First-principles data

Compound, Space group, Theory, Remark, Result
Zr2S3Te, "P3m1, no. 156", PBE+rVV10L, doubtful: it includes the strain energy of another functional's geometry, E_f -1.26 eV atom⁻¹
HfSnTi2O8, P2, DFT (r2SCAN), -, electron band mass 1.38 m0